Computed values

formula  space group  system  method  remark  result
huntite-type HoAl3(BO3)4  -  Zr atom occupying a Ho lattice site (Zr_Ho)  r2SCAN with HSE06 band edges  4f levels left out  ε(+/0) − Ev 4.72 eV; Ec − ε(+/0) 2.80 eV; ε(0/-) − Ev 6.25 eV; Ec − ε(0/-) 1.28 eV; ε(-/2-) − Ev 6.77 eV; Ec − ε(-/2-) 0.76 eV
(0 1 1)-oriented Ca1 Ir1 O3 surface  Cmcm  top layer 2 O, then O  DFT-r2SCAN  -  workfunction 4.9 eV
Hg2 S3 Zn1  Cmc2_1  S on the Zn site (S_Zn)  r2SCAN with HSE06 band edges  further charges may be stable  number of unpaired electrons (q = +3) 1; number of unpaired electrons (q = +2) 0.00; number of unpaired electrons (q = +1) 1; number of unpaired electrons (q = 0) 0.00
kyanite (Al2SiO5)  -  Mg atom occupying an Al lattice site (Mg_Al), Wyck. 2i, x/a = 0.45, y/b = 0.7, z/c = 0.7  r2SCAN with HSE06 band edges  further charges may be stable  ε(0/-) − Ev 1.49 eV; Ec − ε(0/-) 6.21 eV
(2 0 1)-oriented Ag2 Cr1 O6 P1 surface  C2/m  top layer Ag2O, then 3 O, from the bulk band edges  DFT-HSE06  -  IP 7.2 eV
Ca4Al2Si2O11  C2  Mg on Al's site, in the growth that favours it most  r2SCAN with HSE06 band edges  further charges may be stable  formation energy E_f of the defect with charge +1 for a Fermi level at the top of the valence band 1.50 eV; formation energy E_f of the defect with charge 0 for a Fermi level at the top of the valence band 1.39 eV; formation energy E_f of the defect with charge -1 for a Fermi level at the top of the valence band 2.86 eV
YTi2O5  Pmmn  (111) surface, ending in O over O, O and TiO  DFT-r2SCAN  -  workfunction 3.0 eV
AgRh2F12  P-1  -  r2SCAN+rVV10  -  net moment μ_net of the free-standing layer 5 μB per formula unit; monolayer thickness excluding van der Waals radii 7.24 angstrom; basal spacing of the crystal 8.13 angstrom; closest interlayer contact distance 2.77 angstrom